| compound | symmetry | theory | remark | energy of mixing from Ta2CrCo and V2CrCo in the P4/mmm structure [meV/atom] |
|---|---|---|---|---|
| TaVCrCo | I4/mmm | LDA | doubtful: it includes the strain energy of another functional's geometry | 68.20 |